Calculated properties

crystal; symmetry; case; functional; lowest optical phonon at the zone centre (negative if imaginary) [cm⁻¹]
Pb2MgSnSe4; P2/m; +0.75% uniaxial strain along [010]; DFT-r2SCAN; 31.62
Co3Cu; P4/mmm; -; EAM (force field); 137.6
L11 PtCu; -; P = 9 GPa; DFT-r2SCAN; 121.7
NaLiSrBr4; Cm; P = 3 GPa; PET-OMAD-S (machine-learned potential); 41.86